Simulation summary

- Ca1 O3 Se1 (#14), +1.5% (010) biaxial strain: r²SCAN energy relative to the unstrained cell 1.935 meV/atom, mean in-plane stress, positive in tension 1.720 GPa
- Cs2RuCl5Br (I4mm), -1.5% uniaxial strain along [100]: r²SCAN volume 30.7 Å³/atom
- Br1 C7 F4 N1 (#33): revM11 calculated smallest direct gap 9.475 eV
- Hg1 Pb5 S6 (#12), +0.8% (001) biaxial strain: GGA-PBEsol volume 24.9 Å³/atom
- Fe5 Sc4 Zr1 (#123), at a pressure of 4 GPa: r²SCAN+rVV10 (remark: doubtful) volume 16.1 Å³/atom
- C8H4P2 (#14): rVV10 (remark: doubtful: it relaxed to a cell whose proportions differ from the given one's by over 8%) formation energy 0.22 eV/atom
- C1 Ga1 Re2 (#194): rSCAN density of states within about 0.2 eV of the Fermi level 0.764 states/eV per atom
- α-CdP2, (100) plane strained biaxially by +2%, remaining dimensions unchanged: MVS hole mass (harmonic mean over directions) 0.631 m_e
- Ca1 F1 O1 (#12), +1.2% (001) biaxial strain: B3LYP calculated band gap 6.07 eV
- TiMnCrO6 (P312), +2.4% shear strain between [0001] and [1-100]: r²SCAN (remark: not the ground state; doubtful: the cells may differ in a second way, such as a distortion that only some of them made, so their differences needn't come from the stated change) energy relative to the unstrained cell -2.400 meV/atom, shear stress 1.959 GPa
- Al4 As5 In2 P1 (#156), lattice parameters set to Ga2Al4As5P values: r²SCAN shear modulus (Hill average) 37.70 GPa, Young's modulus (Hill average) 100.1 GPa, elastic constant C11 151.3 GPa, elastic constant C12 75.64 GPa, elastic constant C13 59.12 GPa
- Sn1 Ti3 (#221): WC Poisson's ratio (Hill average) 0.362